## HfTi3CN3 [P4/mmm], +4.5% axial strain along [110] at fixed cross-section
PET-OMat-S (machine-learned potential) results
strain energy per atom: 28.78 meV/atom
uniaxial stress σ (positive in tension): 19.15 GPa

## Tl2SCl4Br2 [I4/mmm]
DD-RSH-CAM results
calculated energy gap: 3.2 eV